one Mg atom on free-standing pristine monolayer 1T-HfS2, where it lands, in a periodic sheet of 48 atoms
functional: r2SCAN+rVV10
remark: the spin state depends on the k-mesh
highest occupied level relative to vacuum on the atom side: -4.47 eV
LUMO level, with the atom-side vacuum level as zero: -4.40 eV

hydroxylated monoclinic ZrO2(-111), with 4.5 bridging OH per nm², reaction C4H9O2* + H2O → C4H10O2 + OH* at a full inhibitor layer of butanal (bound by butanal + H* → C4H9O*; 3.0 per nm²), 1.33 nm² cell
functional: r2SCAN+rVV10
remark: this method missed its lab check on layers' densities and losses
energy change of reaction from isolated reactants to adsorbed products: -0.16 eV
ΔE_rxn (separated reactants → separated products): 1.40 eV
energy of the separated products relative to the separated reactants, with surface annealing: 1.16 eV
desorption energy of the gaseous by-product: 1.56 eV

In–N bond oxidation in In(OH)2(H2O)-NH2 (InN cluster model) by aqueous Br2, stepwise oxidative pathway, 1 M etchant, 3 added explicit waters
functional: LC-ωPBE-D3(BJ)/SMD//B3LYP-D4
remark: this method missed its lab check; no saddle was found, so a constrained structure stands in for it; includes the metal's uptake of water; the metal may hold too few waters
Gibbs free energy of the first transition state (N-Br bond formation) relative to the separated reactants at 25 °C: 69.8 kJ mol⁻¹

short-circuited TiN(111)/Hf0.5Zr0.5O2(001)/TiN(111) capacitor with a polar Pca2_1 film and Ti-terminated electrodes, single-domain ordered alloy with 8 cation layers, abrupt contacts to rock-salt TiN strained to the film's lattice, zero of polarization at cubic fluorite, polarized toward the top contact, where 1/2 N is added per outermost cation
functional: PBEsol with a finer k-mesh on r2SCAN+rVV10 geometries
remark: the same calculation in HSE06 missed its lab check; a band edge is near the Fermi level in r2SCAN+rVV10, so carriers may spill into the film
electron barrier height for polarization directed away from the interface: 0.67 eV
electron barrier height for polarization directed toward the interface: 0.30 eV
Φ_p (P pointing away from the interface): 3.34 eV
hole injection barrier at the electrode to which the polarization points: 3.71 eV

Ir(111) with 3.9×10¹⁴ F/cm² on its terrace, etch step *IrF3 + *F → IrF4(g) (the Ir is an adatom, and takes F from the terrace), A = 1.02 nm² per surface cell
functional: r2SCAN+rVV10
remark: the open-shell product is less sure
zero-point contribution to ΔE_rxn to the separated products: -0.01 eV

two-atom system of uncharged Mo and Ag in free space, lowest potential curve found, separated-atom asymptote set to zero
functional: scalar-relativistic LDA
remark: not checked against measurements
interatomic potential energy U(r) at r = 2.2 Å: -1.255 eV
interatomic potential energy U(r) at r = 2.4 Å: -1.865 eV

splitting of cyclo[C(CH3)(SiH)CHCHCHCH] into cyclo[C(CH3)(Si)CHCHCHCH] and atomic hydrogen on silicon-terminated PtSi(011) (all species adsorbed, axes b < a < c)
functional: harmonic transition-state theory on rev-vdW-DF2
remark: this method missed its lab check on barriers
log10 of the rate constant of the forward reaction in s⁻¹ at 200 °C: 9.3
log10 of the rate constant of the forward reaction in s⁻¹ at 300 °C: 10.1
log10 of the rate constant of the forward reaction in s⁻¹ at 400 °C: 10.6
log₁₀(k_−1/s⁻¹), reverse step, per site with θ = 1 for each reacting adsorbate, T = 300 °C: 7.2

phosphosilicate glass (PSG) with P:Si = 1:8 (Si32P4O74 model), reaction Si-O + HF → Si-F + H-O of one molecule with one Si-O bond, pre-reaction complex at one 1.63 Å bond chosen for a low-energy transition state, attacked Si bonded to 4 O, leaving O bonded to 2 Si, Si–O–Si angle 127°
functional: r2SCAN+rVV10
remark: the glass is a bond-switching model
internuclear distance r between the attacked silicon and the leaving oxygen: 1.65 Å
Si–F_mol distance at the attacked Si: 3.46 Å
F(molecule)–H(transferred) distance: 0.95 Å
distance d(O–H) between the leaving and transferred atoms: 1.75 Å

HfO2(-111) (monoclinic, hydroxylated, 2.3 terminal OH nm⁻² + 2.3 bridging OH nm⁻²), O atom (in HMoO3; bonded to H and Mo) of the adsorbed product of the step O-MoO2Cl* + H2O → O-MoO2(OH)* + HCl (earlier: MoO2Cl2 binds at O-H and loses Cl as HCl), adsorbed at a surface density of 0.76 × 10¹⁴ per cm²
functional: r2SCAN+rVV10
remark: the product may have lower forms
bonded O–H distance: 0.96 Å
bonded O–Mo distance: 1.87 Å
height along the surface normal, measured from the adsorbate-free slab's topmost heavy atom: 2.5 Å

Me-amd* + CH3OH* → HMe-amd* + CH3O* on the Ru(10-15) surface, HMe-amd: N,N'-dimethylacetamidine, Me-amd: N,N'-dimethylacetamidinate
functional: optB88-vdW//rev-vdW-DF2
remark: not checked against measurements
ΔE of reaction with adsorbates at infinite separation: -0.38 eV

amorphous Si3N4 film surface with NH2 and NH site densities of 4.3 and 4.3 nm⁻², respectively, reaction [C4H10O3Si]H* + MoO2Cl2 → [C4H10O3Si]MoO2Cl* + HCl at a full inhibitor layer of butyltrihydroxysilane (bound by Si(nBu)(OH)3 + NH2* → SiC4H11O3* + NH3; 3.4 per nm²), less one molecule per cell,, 1.16 nm² supercell, gas pressure 10 Pa
functional: transition-state theory on HSE06-D3(BJ)//r2SCAN+rVV10
remark: not checked against measurements; its edge-sharing tetrahedra may be unusually reactive; one patch of a glass that a learned potential made; the reference layer relaxed to a lower form; the slab has a lower form; with estimated vibrations
log10 of the rate constant from the adsorbed state in s⁻¹ at 400 °C: 4.6

AlN(0001) with its top Al layer fully capped by NH2 and NH3 in a 3:1 ratio, Cl atom (bonded to Al of the surface; accepting 4 H bonds from N) of reacted Si2Cl6 (split into Cl5H2NSi2 (with NH2 from the slab, with no bond to the surface) and Cl (on Al)), adsorbed at a surface density of 1.00 × 10¹⁴ per cm²
functional: HSE06 ΔSCF on r2SCAN+rVV10 geometries
remark: not checked against measurements; the slab has an unscreened polarization field; other products may be lower
Cl 2p3/2 binding energy shift relative to Cl bonded to Si in gas-phase Si2Cl6: -3.55 eV

CH2CHNCH2 adsorbed on Si-terminated NiSi2(111)
functional: rev-vdW-DF2
remark: this method missed its lab check on binding energies
G_ads (harmonic), 10 Pa, 200 °C: -0.51 eV
G_ads (harmonic), 10 Pa, 300 °C: -0.22 eV
G_ads (harmonic), 10 Pa, 400 °C: 0.07 eV

Cu2O (Pn-3m), Be on Cu's site, in the growth that favours it most, with chemical potentials relative to the elements of -4.38 eV for Be and 0 eV for Cu
functional: r2SCAN with HSE06 band edges
remark: not checked against measurements
E_f(q = +1, E_F = E_VBM): 1.82 eV
E_f(q = -1, E_F = E_VBM): 5.25 eV
energy of defect formation with the Fermi level at the gap centre: 2.84 eV

the gas-phase dissociation SiEtF2 → SiEtF + F
functional: CCSD(T)//ωB97X-D3(BJ)
remark: not checked against measurements
ΔE_diss(0 K): 5.19 eV

bare α-quartz SiO2(0001), closed by siloxane bridges, band of the antisymmetric Si-N stretch of N bonded to two C and two Si (mixed with the skeletal bend at Si bonded to N and three O; motion of the slab's own bonds; one mode per cell) at the reacting site after the step Hf(NEtMe)4 → Hf(NEtMe)3* + NEtMe*, A_cell = 1.4 nm²
functional: r2SCAN+rVV10
remark: the product may have lower forms; less sure, as it couples to atoms that were held
participation of the named motion in the band: 24 %

2H-MoSe2 (P63/mmc) with Ta on 4.17% of the Mo sites (6.7×10²⁰ cm⁻³), bulk layered crystal, periodic array of neutral dopants, at the undoped r2SCAN+rVV10 lattice
functional: r2SCAN on r2SCAN+rVV10 geometries
remark: the same calculation in HSE06 missed its lab check
relative change in the optical effective mass due to spin-orbit coupling for the undoped host at the same hole density in the rigid-band approximation: 0.0 %

gaseous SnF3Br, name: bromotrifluorotin
functional: ωB97M-V without VV10//ωB97X-D3(BJ)
remark: not checked against measurements
mean static electronic polarizability volume α′: 8.18 Å³

Pb at the Σ9 (221)[1-10] symmetric tilt grain boundary in fcc Al, one solute atom per 0.96 nm²
functional: PBEsol
remark: the same calculation in r2SCAN missed its lab check
segregation energy at the most stable site, relative to a substitutional site in bulk Al (negative = favorable segregation): -0.65 eV

aqueous conversion of [Ca(C2H4O7P2)(H2O)4]²⁻ (distorted pentagonal bipyramidal, singlet, ligand bound by 3 phosphoryl O, protonated at alcohol O) to [Ca(C2H4O7P2)(H2O)5]²⁻ (pentagonal bipyramidal, singlet, ligand bound by 2 phosphoryl O, protonated at alcohol O), balanced by liquid water; ligand, in any protonation state: 1-hydroxyethane-1,1-diphosphonate
functional: LC-ωPBE-D3(BJ)/SMD//B3LYP-D4 with no outer waters
remark: not checked against measurements
standard Gibbs energy change at 25 °C: 6.4 kJ mol⁻¹

wurtzite AlN with Ca on 8.33% of the cation sites and Hf on 8.33% of the cation sites, (0001) film at -3% biaxial strain, one quasi-random Al40Ca4Hf4N48 cell
functional: r2SCAN+rVV10
remark: not checked against measurements
ε_⊥^S (static, E ⊥ c): 8.44
static dielectric constant along c at fixed strain: 10.28

one Mn atom on a freestanding ML h-BN membrane with a double-vacancy (DV) defect
functional: r2SCAN+rVV10
remark: this method missed its lab check
maximum binding energy over all sites, relative to the free atom (positive = bound): 7.04 eV
transition-state energy for penetration relative to the free atom: -6.99 eV
energy at the most stable site relative to bulk Mn: -3.59 eV
E_TS for penetration vs. bulk Mn: -3.54 eV
lowest-energy-site energy with respect to an adatom on the pristine monolayer: -6.88 eV
energy at the top of the pass-through path measured from the adatom state on the pristine monolayer: -6.83 eV

gas-phase dissociative ionization e⁻ + YH(vinyl)2 → Y(vinyl)2 + H⁺ + 2 e⁻
functional: ωB97M-V//ωB97X-D3(BJ)
remark: not checked against measurements
thermochemical threshold at 0 K: 16.65 eV

Zn/Zr co-substituted wurtzite GaN with cation-site fractions of 25% Zn and 25% Zr, σ = 0, Ga24Zn12Zr12N48 SQS (one configuration), lowest path found for P reversal of 48 f.u., no constraint on the path
functional: r2SCAN+rVV10
remark: not checked against measurements
energy barrier to polarisation reversal, ΔE_b: 71.4 meV per formula unit